With MACE-MPA-0 (machine-learned potential), we obtain for the (110) surface plane of monoclinic TaW<sub>2</sub>Mo<sub>8</sub> in C2/m (film thickness 12.4 Å) an E<sub>surf</sub> of 3.27 J/m².
With MS0, we obtain for Co substituting for Pd (4-fold site) in Pd2Si in P31m (1 in 18) (remark: doubtful: it includes the strain energy of another functional's geometry) an energy of substitution of 0.99 eV.
Calculations on tetragonal Hf<sub>2</sub>ZrCu<sub>5</sub> in I4/mmm with MACE-MPA-0 (machine-learned potential) yield an average volume per atom of 15.8 A^3/atom.
Calculations on double perovskite Sr<sub>2</sub>CuOsO<sub>6</sub> with hybrid DFT (HSE06) (remark: doubtful) yield a calculated bandgap energy of 0.65 eV.
With DFT (r2SCAN), we obtain for orthorhombic MoW<sub>2</sub>Pt<sub>6</sub>Cu<sub>3</sub> in Cmmm an average distance d<sub>avg</sub> from Mo to the 12 nearest atoms of 2.749 Å.
With DFT-PBEsol, we obtain for the N<sub>Te</sub> defect in tetragonal Bi<sub>2</sub>O<sub>2</sub>Te (bismuth oxytelluride) in I4/mmm (1 of 5 replaced) (remark: doubtful: a missing or small moment may come from starting with too little spin, or none) an energy of substitution of 5.24 eV.
Calculations on the Eu<sub>La</sub> defect in delafossite LaCuO<sub>2</sub> (doped with 12.5% europium) with DFT (r2SCAN) yield a total spin magnetic moment of the cell of 6 Bohr magnetons and a maximum atom-resolved spin moment of 6.177 Bohr magnetons.
Calculations on the Cu<sub>Ir</sub> defect in cubic BaIr<sub>2</sub> in P4<sub>3</sub>32 (1 of 16 replaced) with MACE-MPA-0 (machine-learned potential) yield an energy of substitution of 0.59 eV.
With r²SCAN+rVV10, we obtain for an isolated sheet of rhombohedral Na<sub>2</sub>TcI<sub>6</sub> in R-3 (1-layer slab) a formation enthalpy of -0.80 eV atom⁻¹.
Calculations on the Zn<sub>Al</sub> defect (3-fold site) in tetragonal LaRhAl<sub>5</sub> in P4/mmm (1 of 20 replaced) with mBEEF yield an electronic density of states near the Fermi level (within about 0.4 eV) of 0.290 states/eV per atom.
Calculations on a neutral Y interstitial in Y3Pt4Ge4 in C2/m (33-atom cell) with DFT (r2SCAN) yield an electronic density of states near the Fermi level (within about 0.4 eV) of 0.351 states/eV per atom.
Calculations on the Pt<sub>Zn</sub> defect in monoclinic ZnWO<sub>4</sub> (zinc tungstate) in P2/c (1 of 4 replaced) with hybrid DFT (HSE06) (remark: doubtful: it includes the strain energy of another functional's geometry) yield an energy of substitution of 4.63 eV.
Calculations on K4Au4SeS7 in Imm2 with DFT-PBEsol yield an electron effective mass of 0.65 mₑ.
With DFT-PBEsol, we obtain for KHgTlTe in F-43m an elastic stiffness coefficient c<sub>44</sub> of 3.77 GPa, a Voigt-Reuss-Hill Poisson ratio ν<sub>VRH</sub> of 0.406, a longitudinal sound speed in the polycrystalline material of 1.976 km/s, a transverse acoustic velocity v<sub>T</sub> in polycrystalline form of 0.784 km/s and a Debye temperature Θ<sub>D</sub> from the average sound velocity of 83.43 K.
With MS1, we obtain for the Zr<sub>Nb</sub> defect in trigonal NbS (niobium monosulfide) in P3m1 (1 of 18 replaced) an electronic density of states near the Fermi level (within about 0.4 eV) of 0.589 states/eV per atom.
Calculations on the (110) surface plane of tetragonal ordered Mg<sub>2</sub>In<sub>2.5</sub>Ga<sub>0.5</sub> in P4/mmm (film thickness 9.1 Å) with HSE12s yield a calculated bandgap energy of 0.00 eV.
Calculations on the (010) surface plane of orthorhombic PrIrGe in Pnma (film thickness 4.4 Å) with PET-OMat-S (machine-learned potential) yield an E<sub>surf</sub> of 0.93 J/m².
With r²SCAN+D3(BJ), we obtain for the (100) surface of NbAu in Cmme (5.4 Å film) an E<sub>surf</sub> of 2.24 J/m².
With optB86b-vdW, we obtain for a neutral Zn-on-Au antisite (site 5 of 5) in Au12AgZn3 in P4/mmm (32-atom cell, from the pure elements) (remark: doubtful: it includes the strain energy of another functional's geometry) a defect formation energy of -0.13 eV.
Calculations on As substituting for N in Li8N2Te in I41md (1 in 8) with DFT-PBEsol yield an energy of substitution of 0.04 eV.
With DFT-PBEsol, we obtain for orthorhombic La<sub>2</sub>RuFeSi<sub>4</sub> in Amm2 a formation enthalpy of -0.77 eV atom⁻¹.
Calculations on Ba2Cu2SSe2 in P-1 with hybrid DFT (HSE06) yield a calculated bandgap energy of 2.05 eV.
Calculations on the Pb<sub>Bi</sub> defect in cubic Ti<sub>6</sub>PdBi in Pm-3 (1 of 4 replaced) with DFT (r2SCAN) yield a unit-cell edge length a of 5.161 Å, an average distance from the dopant site to its 12 nearest neighbors of 2.903 Å and a lattice volume change on a per-atom basis of -0.092 %.
Calculations on orthorhombic HfAu<sub>5</sub> in Cmmm with MS-PBEl yield an electronic density of states near the Fermi level (within about 0.2 eV) of 0.430 states/eV per atom.
Calculations on the (0001) surface plane of trigonal WCuAl in P3<sub>1</sub>12 (film thickness 10.6 Å) with DFT-PBEsol yield an electronic density of states near the Fermi level (within about 0.2 eV) of 0.703 states/eV per atom.
Calculations on the Va<sub>Hf</sub><sup>×</sup> defect in tetragonal Hf<sub>4</sub>CuGa in P4/mcc (24-atom simulation cell) with rev-vdW-DF2 yield an electronic density of states near the Fermi level (within about 0.4 eV) of 0.982 states/eV per atom.
With hybrid DFT (HSE06), we obtain for Ba3HfTiMnO9 in P3m1 a calculated bandgap energy of 3.25 eV.
With r²SCAN+D3(BJ), we obtain for the Bi<sub>Zr</sub> defect (next to 3 C and 3 N) in monoclinic Hf<sub>5</sub>Zr<sub>2</sub>C<sub>3</sub>N<sub>4</sub> in Cm (1 of 6 replaced) (remark: doubtful: it includes the strain energy of another functional's geometry) an energy of substitution of 7.25 eV.
Calculations on the (001) surface of KCN in Pmmn (10.5 Å film) with DFT-PBEsol yield an ionisation energy of 6.31 eV.
Calculations on the (110) surface of MnRuCoGa in F-43m (4.1 Å film) with DFT-PBEsol yield an electronic density of states near the Fermi level (within about 0.2 eV) of 1.130 states/eV per atom, a near-E<sub>F</sub> spin polarization of 46.04 % and a maximum atom-resolved spin moment of 2.876 Bohr magnetons.
Calculations on the (100) surface plane of tetragonal ScNi<sub>2</sub>B<sub>2</sub>C (scandium nickel borocarbide) in I4/mmm (film thickness 6.7 Å) with DFT (r2SCAN) yield an E<sub>surf</sub> of 2.52 J/m².
With r²SCAN+rVV10, we obtain for the Ti<sub>V</sub> defect in tetragonal Mg<sub>2</sub>VRh<sub>5</sub>B<sub>2</sub> in P4/mbm (1 of 4 replaced) an electronic density of states near the Fermi level (within about 0.4 eV) of 0.302 states/eV per atom, a near-E<sub>F</sub> spin polarization of 17.10 % and a maximum atom-resolved spin moment of 0.734 Bohr magnetons.